crystal	system	method	remark	result
gaseous In(tBu)3	name: tris(tert-butyl)indium	binary-encounter-Bethe (BEB) theory on Hartree-Fock orbitals with an ωB97M-V threshold	not checked against measurements	electron-impact ionization rate coefficient (Maxwellian electrons, kT = 2 eV) 1.4e-15 m³/s; electron-impact ionization rate coefficient (Maxwellian electrons, kT = 3 eV) 8.7e-15 m³/s; electron-impact ionization rate coefficient (Maxwellian electrons, kT = 5 eV) 5e-14 m³/s; electron-impact ionization rate coefficient (Maxwellian electrons, kT = 10 eV) 2.5e-13 m³/s
gas-phase ion-pair formation e⁻ + SiMe(OEt)2 → Si(OEt)2⁺ + CH3⁻ + e⁻	-	ωB97M-V//ωB97X-D3(BJ)	not checked against measurements	thermochemical threshold energy at 0 K 9.89 eV